Computed values

Calculations on Co2P2SeS (P21, monoclinic) with LDA (remark: doubtful) yield an orientationally averaged effective hole mass (harmonic average) of 0.466 mₑ. With r²SCAN, we obtain for CsSrIrH6 (F-43m, cubic) (remark: doubtful) an orientationally averaged effective hole mass (harmonic average) of 8.581 mₑ. With MS0, we obtain for Ca2YAgSe4 (P2/m) an orientationally averaged effective hole mass (harmonic average) of 0.588 mₑ. Calculations on Zn5S2Te3 (R3m, rhombohedral) with GGA-PBEsol yield an orientationally averaged effective hole mass (harmonic average) of 0.198 mₑ. Calculations on Rb2Na3LiH6 (C2, monoclinic) with WC yield an orientationally averaged effective hole mass (harmonic average) of 1.232 mₑ. With r²SCAN+D3(BJ), we obtain for GaSbO4 (gallium antimonate) (P2/c, monoclinic) (remark: doubtful) an orientationally averaged effective hole mass (harmonic average) of 4.826 mₑ. Calculations on K2PtF6 (potassium hexafluoroplatinate(IV)) (Fm-3m, cubic) with GGA-PBEsol (remark: doubtful) yield an orientationally averaged effective hole mass (harmonic average) of 4.734 mₑ. With r²SCAN, we obtain for Cs2PdH3Cl (Amm2, orthorhombic) an orientationally averaged effective hole mass (harmonic average) of 1.320 mₑ. Calculations on Rb5NaS2Te (P4/mmm, tetragonal) with HISS (remark: doubtful) yield an orientationally averaged effective hole mass (harmonic average) of 2.035 mₑ. Calculations on BaYAgS2Te (Cmcm, orthorhombic) with GGA-PBEsol (remark: doubtful) yield an orientationally averaged effective hole mass (harmonic average) of 0.411 mₑ. With r²SCAN, we obtain for BaCaAuP (F-43m, cubic) an orientationally averaged effective hole mass (harmonic average) of 0.280 mₑ. Calculations on NaAgPtF6 (P312, trigonal) with r²SCAN-L (remark: doubtful) yield an orientationally averaged effective hole mass (harmonic average) of 6.701 mₑ.